Calculated properties

We ran r2SCAN+rVV10 on Ca/Si co-substituted AlN in the layered hexagonal phase, kept flat, with cation-site fractions of 8.33% and 8.33%, respectively (in-plane cell vectors of the wurtzite phase's (0001) plane scaled by 0% biaxial strain, one special quasi-random Al40Ca4Si4N48 cell) and found that its effective number of nearest neighbors of Al is 3.5, its average first-shell bond length of Al is 1.826 Å, its effective number of nearest neighbors of Ca is 4.4, its average first-shell bond length of Ca is 2.123 Å, its effective number of nearest neighbors of Si is 3.6 and its average first-shell bond length of Si is 1.754 Å.

We ran r2SCAN+rVV10 on w-AlN with 18.8% Zr and 6.25% compensating vacancies on the cation sublattice (fully relaxed, single Al36Zr9N48 SQS) and found that its effective number of nearest neighbors of Al is 4.0, its average first-shell bond length of Al is 1.897 Å, its effective number of nearest neighbors of Zr is 4.1, its average first-shell bond length of Zr is 2.083 Å, its effective number of nearest neighbors of N is 3.6 and its average first-shell bond length of N is 1.919 Å.

We ran r2SCAN+rVV10 on Al–Ce co-doped polar o-phase Hf0.5Zr0.5O2 (Pca2_1) with Al on 6.25% and Ce on 3.12% of cation sites, compensated by vacancies on 1.56% of O sites (fully relaxed, single Zr15Hf14Al2CeO63 SQS) and found that its effective number of nearest neighbors of Al is 5.7, its average first-shell bond length of Al is 1.957 Å, its effective number of nearest neighbors of Hf is 6.5, its average first-shell bond length of Hf is 2.120 Å, its effective number of nearest neighbors of Zr is 6.6 and its average first-shell bond length of Zr is 2.140 Å.

When zinc-blende Al0.83Sc0.17N with charge-compensating vacancies on 4.17% of the cation sublattice and 4.17% of the N sublattice (fully relaxed, single Al38Sc8N46 SQS) is calculated with r2SCAN+rVV10, the effective number of nearest neighbors of Al is 3.9, the average first-shell bond length of Al is 1.887 Å, the effective number of nearest neighbors of Sc is 3.8, the average first-shell bond length of Sc is 2.078 Å, the effective number of nearest neighbors of N is 3.7 and the average first-shell bond length of N is 1.905 Å.

When wurtzite AlN doped with 41.7% Gd on the cation sites (fully relaxed, single Al28Gd20N48 SQS) is calculated with r2SCAN+rVV10, the effective number of nearest neighbors of Al is 3.9, the average first-shell bond length of Al is 1.930 Å, the effective number of nearest neighbors of Gd is 4.0, the average first-shell bond length of Gd is 2.263 Å, the effective number of nearest neighbors of N is 3.2 and the average first-shell bond length of N is 1.994 Å.

When wz-AlN:Ca,Si with 16.7% Ca and 16.7% Si as percentages of all cation sites ((0001) growth plane, -2% biaxial strain, disorder represented by a single quasi-random Al32Ca8Si8N48 supercell) is calculated with r2SCAN+rVV10, the effective number of nearest neighbors of Al is 3.8, the average first-shell bond length of Al is 1.877 Å, the effective number of nearest neighbors of Ca is 4.0, the average first-shell bond length of Ca is 2.235 Å, the effective number of nearest neighbors of Si is 3.8 and the average first-shell bond length of Si is 1.760 Å.

We ran r2SCAN+rVV10 on Hf0.5Zr0.5O2:Al,Si (P21/c monoclinic), Al on 12.5% and Si on 6.25% of cation sites, compensating vacancies on 3.12% of O sites (fully relaxed, single Hf13Zr13Al4Si2O62 SQS) and found that its effective number of nearest neighbors of Al is 5.0, its average first-shell bond length of Al is 1.884 Å, its effective number of nearest neighbors of Hf is 6.2, its average first-shell bond length of Hf is 2.104 Å, its effective number of nearest neighbors of Zr is 6.3 and its average first-shell bond length of Zr is 2.121 Å.

We ran r2SCAN+rVV10 on wurtzite Al0.67Sc0.33N in which Be replaces 8.33% of the cations and O replaces 8.33% of the anions (fully relaxed, single Al28Sc16Be4N44O4 SQS) and found that its effective number of nearest neighbors of Al is 4.0, its average first-shell bond length of Al is 1.898 Å, its effective number of nearest neighbors of Sc is 4.1, its average first-shell bond length of Sc is 2.074 Å, its effective number of nearest neighbors of Be is 2.9 and its average first-shell bond length of Be is 1.706 Å.

When Al0.67Sc0.33N:Ti with compensating cation vacancies, layered hexagonal with the layers fixed flat, cation-site fractions 18.8% Ti and 6.25% vacant (fully relaxed, single Al20Sc16Ti9N48 SQS) is calculated with r2SCAN+rVV10, the effective number of nearest neighbors of Al is 4.4, the average first-shell bond length of Al is 1.973 Å, the effective number of nearest neighbors of Sc is 4.7, the average first-shell bond length of Sc is 2.112 Å, the effective number of nearest neighbors of Ti is 4.6 and the average first-shell bond length of Ti is 1.981 Å.

When layered hexagonal (held flat) AlN with Mg on 12.5% of the cation sites and Hf on 12.5% of the cation sites (stress-free, one quasi-random Al36Mg6Hf6N48 cell) is calculated with r2SCAN+rVV10, the effective number of nearest neighbors of Al is 4.5, the average first-shell bond length of Al is 1.957 Å, the effective number of nearest neighbors of Hf is 4.8, the average first-shell bond length of Hf is 2.079 Å, the effective number of nearest neighbors of Mg is 4.9 and the average first-shell bond length of Mg is 2.095 Å.

We ran r2SCAN+rVV10 on wurtzite AlN doped with La (16.7% of all cation sites), with the dopants restricted to alternating c-planes (Al40La8N48 periodic cell, no epitaxial constraint, relaxed lattice) and found that its effective number of nearest neighbors of Al is 3.9, its average first-shell bond length of Al is 1.919 Å, its effective number of nearest neighbors of La is 4.0, its average first-shell bond length of La is 2.307 Å, its effective number of nearest neighbors of N is 3.5 and its average first-shell bond length of N is 1.927 Å.

When zinc-blende-type Al0.83Sc0.17N alloyed with Lu at a cation fraction of 16.7% (fully relaxed, single Al32Sc8Lu8N48 SQS) is calculated with r2SCAN+rVV10, the effective number of nearest neighbors of Al is 4.0, the average first-shell bond length of Al is 1.917 Å, the effective number of nearest neighbors of Sc is 4.0, the average first-shell bond length of Sc is 2.074 Å, the effective number of nearest neighbors of Lu is 4.0 and the average first-shell bond length of Lu is 2.150 Å.

When zinc-blende-type AlN alloyed with Sc at a cation fraction of 58.3% (fully relaxed, single Sc28Al20N48 SQS) is calculated with r2SCAN+rVV10, the effective number of nearest neighbors of Al is 4.0, the average first-shell bond length of Al is 1.925 Å, the effective number of nearest neighbors of Sc is 4.0, the average first-shell bond length of Sc is 2.085 Å, the effective number of nearest neighbors of N is 3.8 and the average first-shell bond length of N is 2.001 Å.

When h-BN-like bulk Al0.67Sc0.33N (layers kept flat) with 8.33% cation-site Ca and 8.33% anion-site O substitution (fully relaxed, single Al28Sc16Ca4N44O4 SQS) is calculated with r2SCAN+rVV10, the effective number of nearest neighbors of Al is 4.4, the average first-shell bond length of Al is 1.974 Å, the effective number of nearest neighbors of Sc is 4.8, the average first-shell bond length of Sc is 2.112 Å, the effective number of nearest neighbors of Ca is 4.9 and the average first-shell bond length of Ca is 2.249 Å.

We ran r2SCAN+rVV10 on wurtzite AlN doped with 8.33% Lu on the cation sites ((0001) growth plane, 0% biaxial strain, disorder represented by a single quasi-random Al44Lu4N48 supercell) and found that its effective number of nearest neighbors of Al is 4.0, its average first-shell bond length of Al is 1.897 Å, its effective number of nearest neighbors of Lu is 4.0, its average first-shell bond length of Lu is 2.136 Å, its effective number of nearest neighbors of N is 3.9 and its average first-shell bond length of N is 1.905 Å.

We ran r2SCAN+rVV10 on rs-Al0.67Sc0.33N with 12.5% Hf and 4.17% charge-compensating vacancies on the cation sites (fully relaxed, single Al24Sc16Hf6N48 SQS) and found that its effective number of nearest neighbors of Al is 5.7, its average first-shell bond length of Al is 2.078 Å, its effective number of nearest neighbors of Sc is 5.9, its average first-shell bond length of Sc is 2.184 Å, its effective number of nearest neighbors of Hf is 5.8 and its average first-shell bond length of Hf is 2.158 Å.

When wz-AlN:Sr,Ti with 8.33% Sr and 8.33% Ti as percentages of all cation sites (fully relaxed, single Al40Sr4Ti4N48 SQS) is calculated with r2SCAN+rVV10, the effective number of nearest neighbors of Al is 3.9, the average first-shell bond length of Al is 1.900 Å, the effective number of nearest neighbors of Sr is 4.1, the average first-shell bond length of Sr is 2.364 Å, the effective number of nearest neighbors of Ti is 4.0 and the average first-shell bond length of Ti is 1.945 Å.

When wz-Al0.75Sc0.25N:Ca,Zr with 8.33% Ca and 8.33% Zr as percentages of all cation sites (fully relaxed, single Al28Sc12Zr4Ca4N48 SQS) is calculated with r2SCAN+rVV10, the effective number of nearest neighbors of Al is 3.9, the average first-shell bond length of Al is 1.910 Å, the effective number of nearest neighbors of Zr is 4.0, the average first-shell bond length of Zr is 2.069 Å, the effective number of nearest neighbors of Sc is 4.0 and the average first-shell bond length of Sc is 2.094 Å.

We ran r2SCAN+rVV10 on zinc-blende-type Al0.67Sc0.33N alloyed with Gd at a cation fraction of 16.7% (fully relaxed, single Al24Sc16Gd8N48 SQS) and found that its effective number of nearest neighbors of Al is 4.0, its average first-shell bond length of Al is 1.929 Å, its effective number of nearest neighbors of Sc is 4.0, its average first-shell bond length of Sc is 2.086 Å, its effective number of nearest neighbors of Gd is 4.0 and its average first-shell bond length of Gd is 2.251 Å.

We ran r2SCAN+rVV10 on tetragonal HfO2 (P42/nmc) whose cation sites are 3.12% Al and 3.12% Gd and whose O sites are 1.56% vacant for charge compensation (fully relaxed, single Hf30AlGdO63 SQS) (remark: the tetragonal cell is distorted, and is tetragonal only on average) and found that its effective number of nearest neighbors of Al is 4.0, its average first-shell bond length of Al is 1.773 Å, its effective number of nearest neighbors of Hf is 6.6, its average first-shell bond length of Hf is 2.130 Å, its effective number of nearest neighbors of Gd is 7.5 and its average first-shell bond length of Gd is 2.340 Å.

When layered hexagonal (held flat) AlN with In on 8.33% of the cation sites (clamped to the wurtzite phase's (0001) plane at -1% biaxial strain, one quasi-random Al44In4N48 cell) is calculated with r2SCAN+rVV10, the effective number of nearest neighbors of Al is 3.3, the average first-shell bond length of Al is 1.793 Å, the effective number of nearest neighbors of In is 3.7, the average first-shell bond length of In is 2.019 Å, the effective number of nearest neighbors of N is 3.2 and the average first-shell bond length of N is 1.800 Å.

We ran r2SCAN+rVV10 on polar orthorhombic (Pca21) HfO2 with Al on 6.25% of the cation sites and compensating vacancies on 1.56% of the O sites ((111) growth plane, +2% biaxial strain, disorder represented by a single quasi-random Hf30Al2O63 supercell) and found that its effective number of nearest neighbors of Al is 5.1, its average first-shell bond length of Al is 1.912 Å, its effective number of nearest neighbors of Hf is 6.5, its average first-shell bond length of Hf is 2.125 Å, its effective number of nearest neighbors of O is 3.3 and its average first-shell bond length of O is 2.111 Å.

We ran r2SCAN+rVV10 on layered hexagonal Al0.83Sc0.17N doped with 16.7 cat% Gd, held flat (fully relaxed, single Al32Sc8Gd8N48 SQS) and found that its effective number of nearest neighbors of Al is 4.1, its average first-shell bond length of Al is 1.967 Å, its effective number of nearest neighbors of Gd is 4.8, its average first-shell bond length of Gd is 2.265 Å, its effective number of nearest neighbors of Sc is 4.7 and its average first-shell bond length of Sc is 2.114 Å.

When zinc-blende-type Al0.75Sc0.25N alloyed with Y at a cation fraction of 12.5% (fully relaxed, single Al30Sc12Y6N48 SQS) is calculated with r2SCAN+rVV10, the effective number of nearest neighbors of Al is 4.0, the average first-shell bond length of Al is 1.919 Å, the effective number of nearest neighbors of Sc is 4.0, the average first-shell bond length of Sc is 2.079 Å, the effective number of nearest neighbors of Y is 4.0 and the average first-shell bond length of Y is 2.214 Å.

We ran r2SCAN+rVV10 on cubic rocksalt (B1) AlN with 33.3% chromium substitution on the cation sublattice (fully relaxed, single Al32Cr16N48 SQS) (remark: an electronic state is unsure) and found that its effective number of nearest neighbors of Al is 6.0, its average first-shell bond length of Al is 2.032 Å, its effective number of nearest neighbors of Cr is 6.0, its average first-shell bond length of Cr is 2.063 Å, its effective number of nearest neighbors of N is 6.0 and its average first-shell bond length of N is 2.041 Å.

When cubic rocksalt (B1) AlN with 16.7% indium substitution on the cation sublattice (fully relaxed, single Al40In8N48 SQS) is calculated with r2SCAN+rVV10, the effective number of nearest neighbors of Al is 5.8, the average first-shell bond length of Al is 2.049 Å, the effective number of nearest neighbors of In is 5.9, the average first-shell bond length of In is 2.188 Å, the effective number of nearest neighbors of N is 5.7 and the average first-shell bond length of N is 2.066 Å.

We ran r2SCAN+rVV10 on cubic rocksalt (B1) AlN with 16.7% gallium substitution on the cation sublattice (fully relaxed, single Al40Ga8N48 SQS) and found that its effective number of nearest neighbors of Al is 6.0, its average first-shell bond length of Al is 2.026 Å, its effective number of nearest neighbors of Ga is 6.0, its average first-shell bond length of Ga is 2.065 Å, its effective number of nearest neighbors of N is 6.0 and its average first-shell bond length of N is 2.032 Å.

We ran r2SCAN+rVV10 on wurtzite Al0.67Sc0.33N doped with 4.17% B on the cation sites (fully relaxed, single Al30Sc16B2N48 SQS) and found that its effective number of nearest neighbors of Al is 4.0, its average first-shell bond length of Al is 1.904 Å, its effective number of nearest neighbors of Sc is 4.0, its average first-shell bond length of Sc is 2.080 Å, its effective number of nearest neighbors of B is 3.0 and its average first-shell bond length of B is 1.528 Å.

When monoclinic (P21/c) HfO2 with Al on 12.5% of the cation sites and F on 6.25% of the anion sites (stress-free, one quasi-random Hf28Al4O60F4 cell) is calculated with r2SCAN+rVV10, the effective number of nearest neighbors of Al is 5.1, the average first-shell bond length of Al is 1.881 Å, the effective number of nearest neighbors of Hf is 6.5, the average first-shell bond length of Hf is 2.114 Å, the effective number of nearest neighbors of O is 3.2 and the average first-shell bond length of O is 2.080 Å.

When wz-AlN:Zn,V with 4.17% Zn and 2.08% V as percentages of all cation sites (fully relaxed, single Al45Zn2VN48 SQS) is calculated with r2SCAN+rVV10, the effective number of nearest neighbors of Al is 4.0, the average first-shell bond length of Al is 1.888 Å, the effective number of nearest neighbors of Zn is 4.0, the average first-shell bond length of Zn is 2.020 Å, the effective number of nearest neighbors of V is 4.0 and the average first-shell bond length of V is 1.823 Å.

When layered hexagonal (held flat) Al0.75Sc0.25N with B on 8.33% of the cation sites (clamped to the wurtzite phase's (0001) plane at -1% biaxial strain, one quasi-random Al32Sc12B4N48 cell) is calculated with r2SCAN+rVV10, the effective number of nearest neighbors of Al is 3.5, the average first-shell bond length of Al is 1.842 Å, the effective number of nearest neighbors of B is 2.9, the average first-shell bond length of B is 1.495 Å, the effective number of nearest neighbors of Sc is 4.2 and the average first-shell bond length of Sc is 2.047 Å.

We ran r2SCAN+rVV10 on P21/c ZrO2 with 6.25% of the cations replaced by Al, charge-balanced by O vacancies at 1.56% site concentration (+1% biaxial strain relative to the polar phase's (001) plane, lowest-energy orientation for this phase, one Zr30Al2O63 SQS cell) and found that its effective number of nearest neighbors of Al is 5.2, its average first-shell bond length of Al is 1.913 Å, its effective number of nearest neighbors of Zr is 6.5, its average first-shell bond length of Zr is 2.127 Å, its effective number of nearest neighbors of O is 3.3 and its average first-shell bond length of O is 2.112 Å.